formula	symmetry	system	method	remark	result
non-crystalline Al2O3 with OH, rearranged, then with added HCl at an areal density of 0.9 nm⁻²	-	recoil ejection of Cl from the surface, Cl coordinated to 1 Al of the surface and sitting 0.34 Å below the top atom, one run after a 6.255 eV kick straight out along the normal, lateral cell area 1.11 nm², 0 K	r2SCAN molecular dynamics	a learned potential made the glass	PE gain (t = 8.8 fs) 0.77 eV; PE gain (t = 19.3 fs) 1.88 eV; PE gain (t = 29.8 fs) 2.66 eV; PE gain (t = 41.8 fs) 3.20 eV; PE gain (t = 55.3 fs) 3.52 eV
a free-standing (100) film of 8 cation layers cut from rock salt (Fm-3m) ZnO	-	2×2 cell, with 2 HF taken up on each face per 36 Å² cell	r2SCAN on r2SCAN+rVV10 geometries	not checked against measurements	γ_surf (mean of both faces, relative to the crystal and free HF at 0 K) -0.45 J/m^2; energy above the bulk hexagonal wurtzite phase (P63mc) plus free HF at 0 K 139.5 meV per cation; energy of the crystal that it was cut from relative to the bulk wurtzite (P63mc) phase 203.3 meV per cation; binding energy per adsorbed HF relative to the pristine film (negative for favorable binding) -1.443 eV
monoclinic ZrO2	P21/c	Ca on Zr's site next to Cl on O's site, charge -2, spin 1/2, on the O site with 3 Zr at a mean 2.09 Å, about C1 symmetry, nucleus: Zr with 7 O at 2.07 to 2.29 Å, 3.11 Å from the atom with the most spin	PBEsol on HSE06 geometries	hardly checked against measurements for such a metal; much of the isotropic part may be the PAW potential's error; the isotropic part is numerically unsure by about 3 MHz; the orbital term is left out, and may be large; the isotropic part lacks core polarization	⁹¹Zr isotropic hyperfine coupling constant 24.9 MHz
HfO2:Sc,P (6.25 and 6.25 cat%, respectively) in the monoclinic P21/c phase	-	relaxed lattice parameters and positions (zero stress), one Hf28Sc2P2O64 SQS, no configurational averaging	r2SCAN+rVV10	-	tr(ε^S)/3 (static, relative) 16.8; ε_min^S (static, smallest principal value) 14.2; middle eigenvalue of the static dielectric tensor at fixed strain 16.4; highest principal component of the static clamped-strain permittivity 20.0
copper (Cu)	Fm-3m, No. 225	pair of substitutional vanadium (replacing copper) and interstitial carbon atoms, 1.83 Å pair in a 108-site cell, 4 host atoms common to both first shells, C–Cu coordination number 5	r2SCAN meta-GGA	-	V site moment, m(V) 0.88 μ_B; C site moment, m(C) 0.05 μ_B
free-standing brookite TiO2 nanosheet with (010) faces and 6 cation layers	-	indexed with a = 9.2 Å, b = 5.4 Å, c = 5.1 Å, coverage of 2 H2O per 47 Å² on each surface	r2SCAN+rVV10	this method missed its lab check	γ_surf (mean of both faces, relative to the crystal and free H2O at 0 K) 0.35 J/m^2; binding energy per adsorbed H2O relative to the pristine film (negative for favorable binding) -1.362 eV
amorphous InGaO_x (In/Ga = 1/2)	-	O atom (bonded to 2 Ga; to 1 In and 2 Ga without the defect; 3.69 Å from the defect) at an O vacancy holding one H (charge +1; as H on metal; the missing O was bonded to 2 In and 1 Ga; nearest metals Ga at 1.9 Å, In at 2.7 Å, Ga at 3.0 Å, Ga at 3.2 Å and In at 3.2 Å)	r2SCAN meta-GGA	such values missed their lab check; a learned potential made the glass	¹⁷O C_Q 4.19 MHz; EFG asymmetry parameter η 0.80
monolayer of MoS2, then modified (S replaced by 2 O: 5.7 per nm²)	-	recoil ejection of SO2 from the surface, SO2 launched as a whole with 1.678 eV along the outward normal, its S having 2 bonds to surface O and lying 0.71 Å below the outermost atom, 1.40 nm² surface cell, T = 0 K, single trajectory	r2SCAN molecular dynamics	may be off, as the trajectory didn't conserve energy well	PE gain (t = 596.02 fs) 0.93 eV
BAs:Mg (F-43m, [Mg] = 2.3×10²¹ cm⁻³, 6.25% of the B sublattice)	-	neutral dopants on a regular lattice, r2SCAN cell of the dopant-free crystal, SOC off	r2SCAN meta-GGA	the same calculation in HSE06 missed its lab check	calculated ΔEg on doping (host-like band edges) -0.251 eV
gaseous AlCl2(hmds)⁺	-	doublet, cation of: (bis(trimethylsilyl)amido)dichloroaluminium	ωB97X-D3(BJ)	-	zero-point vibrational energy (ZPVE) 6.341 eV
aqueous species Hf(C6H5O3)(OH)(H2O)4²⁺	-	pentagonal bipyramidal, singlet, ligand bound by 1 carbonyl O and 1 phenolic O; ligand, in any protonation state: maltolate	B3LYP-D4/C-PCM with no outer waters	-	highest normal-mode frequency (harmonic) 3904 cm⁻¹
GaP:Se (F-43m, N_Se = 7.7×10²⁰ cm⁻³, 3.12% of P sites)	-	neutral dopants on a regular lattice, r2SCAN cell of the dopant-free crystal, SOC off	r2SCAN meta-GGA	not checked against measurements; the sampled k-points may miss some valleys	EF relative to the CB edge 0.224 eV
hydroxylated β-Ga2O3(010) surface with 5.8 terminal and 5.8 bridging OH groups per nm²	-	O atom (in C2H6GaO3; bonded to O and C) of the adsorbed product of the step O-GaMe2* + O3 → O-GaMe(OOOMe)* (earlier: GaMe3 binds at O-H and loses Me as CH4), adsorbate coverage of 0.73 per nm²	HSE06 ΔSCF on r2SCAN+rVV10 geometries	its lab check passed, but had no case like this; the product may have lower forms; less sure, as electrons probably drifted into a level that the hole pulls down	O 1s BE (vs. E_vac of the adsorbate-free surface, one-point calibration to experiment) 538.97 eV; O 1s BE shift from the substrate signal 3.22 eV
amorphous multicomponent oxide with In, Ga and Zn cations in a mole ratio of 2:3:1	-	O atom (bonded to 1 In and 2 Ga; 3.26 Å from the defect) at an O vacancy (charge 0; the missing O was bonded to 2 Ga and 1 Zn; nearest metals Ga at 1.5 Å, Zn at 1.8 Å, In at 2.5 Å, Ga at 3.0 Å and Zn at 3.2 Å)	r2SCAN meta-GGA	such values missed their lab check; a learned potential made the glass	¹⁷O C_Q 4.12 MHz; EFG asymmetry parameter η 0.71
B substituting for Si at the metastable form of the coincidence interface of Si-terminated NiSi2(111) with O-terminated α-quartz SiO2(0001)	-	A = 0.88 nm² per solute, coincidence lattice of 7:4 surface meshes, azimuthal rotation 19.1°, SiO2 strained by 2.4% and 2.4%	DFT (PBEsol)	the same calculation in r2SCAN missed its lab check; an idealized interface, with no sites tried inside the SiO2; the partner has distorted; the clean interface may be only metastable; the fracture surfaces are metastable; the conductor would break within itself first; the bare oxygen-rich face may have a lower form	Rice-Wang change in work of separation per solute atom, solute on the NiSi2 fracture surface (negative if embrittling) 0.15 eV
adsorbed SiH3Cl on the Si-terminated CoSi2(111) slab with a preadsorbed iPr-amd coverage of 1.3 nm⁻²	-	1.49 nm² cell, iPr-amd: N,N'-diisopropylacetamidinate	rev-vdW-DF2	-	adsorbate net charge from Bader charge analysis -0.08 e; adsorption-induced work function change 0.40 eV; maximum harmonic vibrational wavenumber of the adsorbate 2232 cm⁻¹
amorphous multicomponent oxide with In, Ga and Zn cations in a mole ratio of 2:1:2	-	Zn atom (bonded to 4 O; 3.04 Å from the defect) at an O vacancy holding one H (charge -1; as H on metal; the missing O was bonded to 1 In, 1 Ga and 1 Zn; nearest metals Ga at 1.5 Å, Zn at 1.9 Å, In at 2.0 Å, Zn at 3.4 Å and Zn at 3.7 Å)	r2SCAN meta-GGA	such values missed their lab check; a learned potential made the glass; it may ionize in a larger cell; metals trap two of the electrons, and in HSE06 such forms are almost never as stable as charge +1	⁶⁷Zn quadrupole coupling C_Q (eQV_zz/h) 15.1 MHz; EFG asymmetry parameter η 0.43
gaseous AsF3	-	name: arsenic trifluoride	G0W0@ωB97X-D3(BJ)//ωB97X-D3(BJ)	not checked against measurements	BE of occupied level 6 (levels counted from the highest, degeneracies grouped) 22.1 eV; BE of occupied level 7 (levels counted from the highest, degeneracies grouped) 37.2 eV; BE of occupied level 8 (levels counted from the highest, degeneracies grouped) 38.2 eV
RuTi	Pm-3m	Be migration by the vacancy mechanism, on Ru's site, paired with a vacancy of Ru, rich limits set by the pure elements or spontaneous vacancies, ignoring other compounds	RPBE on r2SCAN geometries	the same calculation in r2SCAN missed its lab check; a structure wasn't relaxed in its final electronic state; an upper bound; diffusion in real samples may be far faster	activation energy of diffusion with equilibrium vacancies, Ru-rich 6.23 eV; activation energy of diffusion with equilibrium vacancies, Ti-rich 4.75 eV
HfZrO4	P-1	interstitial Co, an ordered alloy, in the growth that favours it most, with chemical potentials relative to the elements of 0 eV for Co	r2SCAN with HSE06 band edges	a lower state may be missing; the defect may not keep this charge in a larger cell; an unsure finite-size correction; not checked against measurements	E_f(q = +5, EF = E_VBM) -4.55 eV
atomic Rh adsorbed on Al/Rh-terminated RhAl(110) precovered with 3.0 I per nm²	-	1.01 nm² of surface per periodic cell	rev-vdW-DF2	this method missed its lab check on clean surfaces	formation energy, Rh(s) reference 0.65 eV; ΔE_ads relative to the clean surface (positive = weaker adsorption) -0.39 eV
hafnium(IV) oxide (HfO2)	Pca21, No. 29	silicon-lanthanum pair (Si(Hf)–La(Hf)), charge 0, spin 1/2, about C1 symmetry, nucleus: Hf with 7 O at 2.05 to 2.23 Å, 2.23 Å from the atom with the most spin	PBEsol on HSE06 geometries	a lower, rearranged state exists; the electron may be partly the host's own	spin-up minus spin-down electron count in the atom's Voronoi cell -0.008 electrons
Rh	Fm-3m	step along [001] on the (110) surface, unreconstructed, one layer high, from the vicinal (320) surface with terraces 6.7 Å wide	r2SCAN+rVV10 on rescaled PBEsol geometries	this method missed its lab check; run without spin, though a magnetic state lies lower	E_step per period along the step 292 meV; formation energy per unit length of step edge 76.9 meV/Å
amorphous multicomponent oxide with In, Ga and Zn cations in a mole ratio of 3:1:1	-	In atom (bonded to 6 O; 3.53 Å from the defect) at an O vacancy holding two H (charge 0; as two H on metals; the missing O was bonded to 4 In; nearest metals In at 2.1 Å, In at 2.2 Å, In at 2.4 Å, In at 2.6 Å and In at 3.8 Å)	LAK on r2SCAN geometries	such values missed their lab check, which had only other elements; a learned potential made the glass; the structure isn't a minimum in HSE06	¹¹⁵In quadrupole coupling C_Q (eQV_zz/h) 252 MHz